When antimony substituting for magnesium (Sb$_{\mathrm{Mg}}$) in Mg$_{6}$SiO$_{8}$ (Fm-3m) (1 in 12) is calculated with PBEsol+D3 (remark: doubtful: it includes the strain energy of another functional's geometry), the substitution energy is 8.40 eV. When hafnium substituting for titanium (Hf$_{\mathrm{Ti}}$) in Ti-Mn-Cu-Ga compound TiMnCu$_{4}$Ga$_{2}$ (P4/mmm) (1 in 4) is calculated with PBEsol, the substitution energy is 0.10 eV.